Simulation summary

PBEsol predicts that Nb5Se4 (I4/m, No. 87) has an atomic volume of 18.3 Å³ per atom.
PBEsol gives NiAuIn2 (P2/m, No. 10) (under biaxial strain of -0.75% in the (100) plane) an atomic volume of 19.2 Å³ per atom.
MACE-MPA-0 (machine-learned potential) predicts that ErNbO4 (I-4m2, No. 119) has an atomic volume of 15.0 Å³ per atom.
LDA predicts that TaS (P6_3/mmc, No. 194) has an atomic volume of 14.7 Å³ per atom.